Simulation summary

| Formula | Theory | Nearest-neighbour distance from adsorbate Ir to surface Ir [Å] | Shortest C–Ir bond length between adsorbate and surface [Å] | Shortest O–Ir bond length between adsorbate and surface [Å] | Longest C–C bond in the adsorbed species [Å] | Longest C-O bond length in the adsorbate [Å] | Internal Ir-O bond length of the adsorbate [Å] |
|---|---|---|---|---|---|---|---|
| Ir(CH$_{3}$C(O)CHC(CH$_{2}$)O)(CO)$_{2}$ adsorbate on the Ir(100) slab | rev-vdW-DF2 | 2.64 | 2.01 | 2.17 | 1.50 | 1.34 | 2.18 |